Calculations on Ti2MnS6 (C2/m) with r²SCAN+rVV10 yield a formation energy of -1.35 eV/atom.
With r²SCAN, we obtain for FePdSb₄ (iron palladium antimonide) (P2₁/c) (remark: doubtful: it includes the strain energy of another functional's geometry) a formation energy of -0.03 eV/atom.
Calculations on ThCs₂I₄Br₂ (I4/mmm) with r²SCAN yield a formation energy of -1.96 eV/atom.
With r²SCAN+SOC, we obtain for intermetallic YHf₄Ru₅ (P4/mmm) (remark: doubtful: it includes the strain energy of another functional's geometry) a formation energy of -0.78 eV/atom.
With WC, we obtain for Mg3Tl4Al2 (C2/m) a formation energy of 0.06 eV/atom.
With PBEsol+D3, we obtain for ordered Na₀.₇₅Li₀.₂₅O (Cm) a formation energy of -1.17 eV/atom.
Calculations on AgCd₂AlSe₄ (silver cadmium aluminum selenide) (I4̄2m) with r²SCAN+D3(BJ)-ATM (remark: doubtful: it includes the strain energy of another functional's geometry) yield a formation energy of -0.73 eV/atom.
With r²SCAN, we obtain for MoZnInF₆ (molybdenum zinc indium fluoride) (P312) a formation energy of -2.38 eV/atom.
With WC, we obtain for ordered CuSn₀.₇₅Si₀.₂₅P₂ (C2) (remark: doubtful: it includes the strain energy of another functional's geometry) a formation energy of 0.01 eV/atom.
With LDA, we obtain for intermetallic Co₂AgCu₃ (P3m1) (remark: doubtful: it includes the strain energy of another functional's geometry) a formation energy of 0.16 eV/atom.
Calculations on intermetallic SrPtAuSn₂ (P4/nmm) with r²SCAN+rVV10 (remark: doubtful: it includes the strain energy of another functional's geometry) yield a formation energy of -0.78 eV/atom.
With HSE06, we obtain for SrZrN2 (Imma) a formation energy of -1.11 eV/atom.
Calculations on Pb₂SrB₃P₃O₁₅ (C2) with MACE-MPA-0 (machine-learned potential) yield a formation energy of -2.48 eV/atom.
With PBEsol, we obtain for intermetallic Pd₂Ag₇ (P3̄1m) a formation energy of -0.03 eV/atom.
With r²SCAN, we obtain for chalcopyrite AlAgSe₂ (I4̄2d) a formation energy of -0.74 eV/atom.
Calculations on Al₆PAs₂Sb₃ (Cm) with mBEEF (remark: doubtful: it includes the strain energy of another functional's geometry) yield a formation energy of -0.46 eV/atom.
Calculations on Ta₂Si₃C₅ (Cm) with r²SCAN yield a formation energy of -0.04 eV/atom.
With HSE06, we obtain for intermetallic Au₂Cu (I4/mmm) (remark: doubtful: it includes the strain energy of another functional's geometry) a formation energy of -0.06 eV/atom.
With SevenNet-0 (machine-learned potential), we obtain for YAlNb₂O₈ (yttrium aluminum niobium oxide) (C2) a formation energy of -2.84 eV/atom.
Calculations on intermetallic La₅AgPb₃ (P6₃/mcm) with r²SCAN+SOC yield a formation energy of -0.71 eV/atom.
Calculations on ordered InSe₁.₂₅S₀.₇₅ (Cm) with HSE06+D3(BJ) yield a formation energy of -0.53 eV/atom.
With r²SCAN, we obtain for NbRb₃Se₃Te (Cmc2₁) a formation energy of -1.25 eV/atom.
Calculations on SnO (tin oxide) (P2₁2₁2₁) with MACE-MPA-0 (machine-learned potential) yield a formation energy of -1.35 eV/atom. Measurements on SnO (P4/nmm) find a formation enthalpy of -1.455 eV/atom (298 K).
Calculations on La₃ZnN (lanthanum zinc nitride) (R3̄c) with PBEsol yield a formation energy of -0.70 eV/atom.